Computed values

## TiVO4 (P21/m, No. 11)
DFT-PBE results
mean interatomic distance between titanium and its 5 nearest neighbouring atoms: 1.913 Å